Relaxed structures from a DFT study of a free-standing (100) film of 6 cation layers cut from non-polar orthorhombic (Pbcn) Hf0.5Zr0.5O2; indexed on a 4.9 × 5.7 × 5.2 Å cell, Hf and Zr in alternate planes, at +3% biaxial strain, bare

They can include metastable forms, forms that only their symmetry keeps from distorting, and reference structures, such as a clean host or a free molecule. Many lattices were held, and may come from another functional. Learned potentials proposed many of the starting structures, and made any amorphous part.

A film (6 Hf, 24 O and 6 Zr atoms), relaxed in r2SCAN+rVV10:
36
Lattice="5.3651 0 0 0 5.8653 0 0 0 29" pbc="T T F"
O 3.156 2.77 7.025
O 2.127 5.712 7.054
Zr 3.31 4.451 8.044
Hf 2.029 1.525 8.088
O 0.344 1.716 9.259
O 5.009 4.623 9.274
O 3.027 0.446 9.363
O 2.333 3.364 9.365
Zr 4.635 0.478 10.56
Hf 0.726 3.418 10.559
O 4.811 2.275 11.642
O 0.562 5.195 11.65
O 3.286 0.25 12.142
O 2.065 3.199 12.14
Zr 3.431 2.088 13.199
Hf 1.929 5.019 13.202
O 2.191 0.937 14.348
O 3.166 3.885 14.344
O 4.88 2.004 14.656
O 0.49 4.951 14.652
Hf 0.752 0.87 15.799
Zr 4.615 3.802 15.801
O 0.616 2.69 16.859
O 4.759 5.639 16.857
O 2.119 0.695 17.351
O 3.235 3.615 17.359
Hf 1.954 2.472 18.442
Zr 3.412 5.413 18.441
O 0.344 2.533 19.632
O 5.022 5.451 19.633
O 3.034 1.266 19.728
O 2.339 4.174 19.743
Hf 0.652 4.37 20.91
Zr 4.735 1.445 20.955
O 0.548 0.182 21.946
O 4.893 3.125 21.975
